DFT results

compound  symmetry  functional  result  experimental value
Y12Ga3O5  No. 230  r²SCAN  crystal density 5.05 g/cm3; E_compound − E_competing phases 106 meV atom⁻¹; energy of cohesion 5.36 eV per atom; D(EF) 0.43 per eV per atom  -
Al2VO4  No. 74  r²SCAN  crystal density 4.09 g/cm3; E_compound − E_competing phases 192 meV atom⁻¹; energy of cohesion 6.15 eV per atom  -
NiTiF8  No. 5  r²SCAN+rVV10  crystal density 3.80 g/cm3; E_compound − E_competing phases 6 meV atom⁻¹; energy of cohesion 4.32 eV per atom  -
NdFeO3  Pnma  r²SCAN+U  crystal density 6.90 g/cm3; E_compound − E_competing phases -37 meV atom⁻¹  density = 7.007 g/cm³ (perovskite, from unit-cell volume)
Zr2CuN  No. 194  r²SCAN  crystal density 6.96 g/cm3; E_compound − E_competing phases 201 meV atom⁻¹; energy of cohesion 5.91 eV per atom; D(EF) 0.67 per eV per atom  -
Ba32Y15AgO46(O2)F16  Cm  r²SCAN  crystal density 5.48 g/cm3; E_compound − E_competing phases 29 meV atom⁻¹; energy of cohesion 5.88 eV per atom  -
LuZrCo2Si2  No. 11  PBEsol  crystal density 8.24 g/cm3; E_compound − E_competing phases 11 meV atom⁻¹; D(EF) 0.49 per eV per atom  -
Mg4Pd5Sb4  P-4m2  r²SCAN+rVV10  crystal density 7.33 g/cm3; E_compound − E_competing phases 9 meV atom⁻¹; energy of cohesion 3.76 eV per atom; D(EF) 0.37 per eV per atom  -
CdTi9S16  No. 164  r²SCAN  crystal density 3.51 g/cm3; energy of cohesion 5.00 eV per atom; D(EF) 0.491 per eV per atom  -
HfZrI8  No. 3  r²SCAN  crystal density 4.83 g/cm3; E_compound − E_competing phases 1 meV atom⁻¹; energy of cohesion 3.28 eV per atom  -
3R-TaS2  No. 160  optB88-vdW  crystal density 6.84 g/cm3; E_compound − E_competing phases -11 meV atom⁻¹; D(EF) 0.83 per eV per atom  TaS2 (phase not stated): density = 6.86 g/cm³
LiRhAl2  Fm-3m  r²SCAN+rVV10  crystal density 5.08 g/cm3; E_compound − E_competing phases -26 meV atom⁻¹; energy of cohesion 4.46 eV per atom; D(EF) 0.35 per eV per atom  -
Ga(OH)2F  No. 2  vdW-DF3-opt2  crystal density 4.00 g/cm3; E_compound − E_competing phases 17 meV atom⁻¹  -
Sr2SbAs3O12  C2/m  HSE06  crystal density 5.10 g/cm3; E_compound − E_competing phases 9 meV atom⁻¹  -
Sc2Hf3Ir3Cu2Sn2Sb3  No. 156  r²SCAN  crystal density 10.56 g/cm3; E_compound − E_competing phases 41 meV atom⁻¹; energy of cohesion 5.53 eV per atom; D(EF) 0.12 per eV per atom  -
Sc2Te3  C2/m  r²SCAN+rVV10  crystal density 5.23 g/cm3; E_compound − E_competing phases 49 meV atom⁻¹; energy of cohesion 4.58 eV per atom  Sc2Te3 (hexagonal): density = 5.29 g/cm³ (298 K); Sc2Te3 (phase not stated): cohesive energy = 4.38 eV per atom (heats of formation)